SnZrS3 (Pnma), (010) surface, 5.5 Å film; HSE06 hybrid DFT; E_surf 0.51 J/m²
Co3 Rh2 (R-3m); GGA-PBEsol; elastic stiffness coefficient c13 119.0 GPa; elastic stiffness coefficient c33 450.2 GPa; elastic stiffness coefficient c44 101.3 GPa; maximum spin magnetic moment on a single atom 1.800 Bohr magnetons; isotropic Poisson ratio (VRH) 0.276; longitudinal sound speed in the polycrystalline material 6.188 km/s